According to scalar-relativistic r2SCAN, an isolated pair of neutral Ar and Zr atoms (lowest electronic state found) has a highest occupied orbital energy (2 Å apart) of -3.26 eV, a highest occupied orbital energy (2.2 Å apart) of -2.70 eV, a highest occupied orbital energy (2.4 Å apart) of -2.82 eV, a highest occupied orbital energy (2.6 Å apart) of -2.93 eV, a highest occupied orbital energy (2.8 Å apart) of -3.02 eV and a highest occupied orbital energy (3 Å apart) of -3.08 eV. At the scalar-relativistic r2SCAN level, an isolated pair of neutral Br and In atoms (lowest electronic state found) shows a highest occupied orbital energy (2.2 Å apart) of -5.91 eV. At the scalar-relativistic r2SCAN level, a two-atom system of uncharged Cr and Rb in free space (lowest-energy electronic solution found) shows a highest occupied orbital energy (1.2 Å apart) of -3.09 eV, a highest occupied orbital energy (1.3 Å apart) of -2.89 eV, a highest occupied orbital energy (1.4 Å apart) of -2.58 eV, a highest occupied orbital energy (1.5 Å apart) of -2.70 eV, a highest occupied orbital energy (1.6 Å apart) of -2.79 eV and a highest occupied orbital energy (1.8 Å apart) of -3.10 eV. At the scalar-relativistic r2SCAN level, a two-atom system of uncharged H and Xe in free space (lowest-energy electronic solution found) shows a highest occupied orbital energy (0.25 Å apart) of -2.28 eV, a highest occupied orbital energy (0.3 Å apart) of -2.27 eV, a highest occupied orbital energy (0.35 Å apart) of -2.28 eV, a highest occupied orbital energy (0.4 Å apart) of -2.28 eV, a highest occupied orbital energy (0.45 Å apart) of -2.29 eV and a highest occupied orbital energy (0.5 Å apart) of -2.29 eV. At the scalar-relativistic r2SCAN level, an isolated pair of neutral C and K atoms (lowest electronic state found) shows a highest occupied orbital energy (0.35 Å apart) of -3.71 eV, a highest occupied orbital energy (0.4 Å apart) of -3.71 eV, a highest occupied orbital energy (0.45 Å apart) of -3.89 eV, a highest occupied orbital energy (0.5 Å apart) of -4.51 eV, a highest occupied orbital energy (0.6 Å apart) of -5.01 eV and a highest occupied orbital energy (0.7 Å apart) of -4.01 eV. According to scalar-relativistic r2SCAN, a two-atom system of uncharged Cs and Bi in free space (lowest-energy electronic solution found) has a highest occupied orbital energy (2.6 Å apart) of -3.45 eV, a highest occupied orbital energy (2.8 Å apart) of -3.06 eV and a highest occupied orbital energy (3 Å apart) of -2.87 eV. At the scalar-relativistic r2SCAN level, a two-atom system of uncharged H and Ta in free space (lowest-energy electronic solution found) shows a highest occupied orbital energy (1.3 Å apart) of -3.72 eV and a highest occupied orbital energy (1.4 Å apart) of -3.78 eV. According to scalar-relativistic r2SCAN, a two-atom system of uncharged Ar and Se in free space (lowest-energy electronic solution found) has a highest occupied orbital energy (3 Å apart) of -5.85 eV and a highest occupied orbital energy (3.25 Å apart) of -5.91 eV. According to scalar-relativistic r2SCAN, an isolated pair of neutral Ti and Ga atoms (lowest electronic state found) has a highest occupied orbital energy (0.6 Å apart) of -2.60 eV, a highest occupied orbital energy (0.7 Å apart) of -3.08 eV, a highest occupied orbital energy (0.8 Å apart) of -3.02 eV, a highest occupied orbital energy (0.9 Å apart) of -3.24 eV, a highest occupied orbital energy (1 Å apart) of -3.25 eV and a highest occupied orbital energy (1.1 Å apart) of -3.78 eV. At the scalar-relativistic r2SCAN level, a two-atom system of uncharged Ca and As in free space (lowest-energy electronic solution found) shows a highest occupied orbital energy (1.1 Å apart) of -1.81 eV, a highest occupied orbital energy (1.2 Å apart) of -3.08 eV, a highest occupied orbital energy (1.3 Å apart) of -3.12 eV, a highest occupied orbital energy (1.4 Å apart) of -3.18 eV, a highest occupied orbital energy (1.5 Å apart) of -3.22 eV and a highest occupied orbital energy (1.6 Å apart) of -3.25 eV. According to scalar-relativistic r2SCAN, a two-atom system of uncharged C and Ba in free space (lowest-energy electronic solution found) has a highest occupied orbital energy (1.6 Å apart) of -3.81 eV, a highest occupied orbital energy (1.8 Å apart) of -3.34 eV and a highest occupied orbital energy (2 Å apart) of -2.76 eV. According to scalar-relativistic r2SCAN, a two-atom system of uncharged Li and Se in free space (lowest-energy electronic solution found) has a highest occupied orbital energy (1.4 Å apart) of -6.03 eV, a highest occupied orbital energy (1.5 Å apart) of -5.81 eV, a highest occupied orbital energy (1.6 Å apart) of -5.61 eV, a highest occupied orbital energy (1.8 Å apart) of -5.12 eV and a highest occupied orbital energy (2 Å apart) of -4.83 eV. At the scalar-relativistic r2SCAN level, a two-atom system of uncharged Ga and Ag in free space (lowest-energy electronic solution found) shows a highest occupied orbital energy (1.3 Å apart) of -4.05 eV, a highest occupied orbital energy (1.4 Å apart) of -4.13 eV, a highest occupied orbital energy (1.5 Å apart) of -4.22 eV, a highest occupied orbital energy (1.6 Å apart) of -4.30 eV, a highest occupied orbital energy (1.8 Å apart) of -4.41 eV and a highest occupied orbital energy (2 Å apart) of -4.48 eV. According to scalar-relativistic r2SCAN, a two-atom system of uncharged N and Te in free space (lowest-energy electronic solution found) has a highest occupied orbital energy (1.6 Å apart) of -4.68 eV and a highest occupied orbital energy (1.8 Å apart) of -5.21 eV. According to scalar-relativistic r2SCAN, a two-atom system of uncharged F and Y in free space (lowest-energy electronic solution found) has a highest occupied orbital energy (1.6 Å apart) of -3.85 eV. At the scalar-relativistic r2SCAN level, an isolated pair of neutral Ar and Ba atoms (lowest electronic state found) shows a highest occupied orbital energy (3.25 Å apart) of -3.01 eV, a highest occupied orbital energy (3.5 Å apart) of -3.07 eV, a highest occupied orbital energy (3.75 Å apart) of -3.11 eV and a highest occupied orbital energy (4 Å apart) of -3.12 eV. At the scalar-relativistic r2SCAN level, a two-atom system of uncharged F and Ge in free space (lowest-energy electronic solution found) shows a highest occupied orbital energy (0.15 Å apart) of -3.04 eV, a highest occupied orbital energy (0.2 Å apart) of -2.24 eV, a highest occupied orbital energy (0.25 Å apart) of -2.46 eV, a highest occupied orbital energy (0.3 Å apart) of -2.05 eV, a highest occupied orbital energy (0.35 Å apart) of -2.33 eV and a highest occupied orbital energy (0.4 Å apart) of -2.85 eV. At the scalar-relativistic r2SCAN level, a two-atom system of uncharged Ca and Te in free space (lowest-energy electronic solution found) shows a highest occupied orbital energy (0.6 Å apart) of -3.65 eV, a highest occupied orbital energy (0.7 Å apart) of -3.18 eV, a highest occupied orbital energy (0.8 Å apart) of -3.81 eV, a highest occupied orbital energy (0.9 Å apart) of -4.71 eV, a highest occupied orbital energy (1 Å apart) of -4.17 eV and a highest occupied orbital energy (1.1 Å apart) of -3.02 eV. According to scalar-relativistic r2SCAN, a two-atom system of uncharged Ge and Mo in free space (lowest-energy electronic solution found) has a highest occupied orbital energy (0.3 Å apart) of -1.37 eV, a highest occupied orbital energy (0.35 Å apart) of -4.04 eV, a highest occupied orbital energy (0.4 Å apart) of -4.40 eV, a highest occupied orbital energy (0.45 Å apart) of -4.29 eV, a highest occupied orbital energy (0.5 Å apart) of -3.91 eV and a highest occupied orbital energy (0.6 Å apart) of -5.10 eV. At the scalar-relativistic r2SCAN level, a two-atom system of uncharged C and Al in free space (lowest-energy electronic solution found) shows a highest occupied orbital energy (0.3 Å apart) of -7.28 eV, a highest occupied orbital energy (0.35 Å apart) of -6.66 eV, a highest occupied orbital energy (0.4 Å apart) of -6.59 eV, a highest occupied orbital energy (0.45 Å apart) of -6.63 eV, a highest occupied orbital energy (0.5 Å apart) of -6.81 eV and a highest occupied orbital energy (0.6 Å apart) of -6.96 eV. According to scalar-relativistic r2SCAN, a two-atom system of uncharged Sn and Pt in free space (lowest-energy electronic solution found) has a highest occupied orbital energy (0.9 Å apart) of -5.74 eV, a highest occupied orbital energy (1 Å apart) of -6.11 eV, a highest occupied orbital energy (1.1 Å apart) of -5.68 eV, a highest occupied orbital energy (1.2 Å apart) of -5.12 eV, a highest occupied orbital energy (1.3 Å apart) of -4.58 eV and a highest occupied orbital energy (1.4 Å apart) of -4.10 eV. According to scalar-relativistic r2SCAN, an isolated pair of neutral Na and Ti atoms (lowest electronic state found) has a highest occupied orbital energy (0.9 Å apart) of -3.30 eV, a highest occupied orbital energy (1 Å apart) of -3.18 eV, a highest occupied orbital energy (1.1 Å apart) of -2.95 eV, a highest occupied orbital energy (1.2 Å apart) of -3.02 eV, a highest occupied orbital energy (1.3 Å apart) of -2.96 eV and a highest occupied orbital energy (1.4 Å apart) of -3.26 eV. According to scalar-relativistic r2SCAN, an isolated pair of neutral Al and Zr atoms (lowest electronic state found) has a highest occupied orbital energy (1.8 Å apart) of -3.76 eV, a highest occupied orbital energy (2 Å apart) of -3.88 eV, a highest occupied orbital energy (2.2 Å apart) of -3.80 eV and a highest occupied orbital energy (2.4 Å apart) of -3.78 eV. At the scalar-relativistic r2SCAN level, a pair of neutral Ca atoms in vacuum (lowest-energy electronic solution found) shows a highest occupied orbital energy (1.1 Å apart) of -3.26 eV, a highest occupied orbital energy (1.2 Å apart) of -3.17 eV, a highest occupied orbital energy (1.3 Å apart) of -2.87 eV, a highest occupied orbital energy (1.4 Å apart) of -2.64 eV, a highest occupied orbital energy (1.5 Å apart) of -2.45 eV and a highest occupied orbital energy (1.6 Å apart) of -2.23 eV.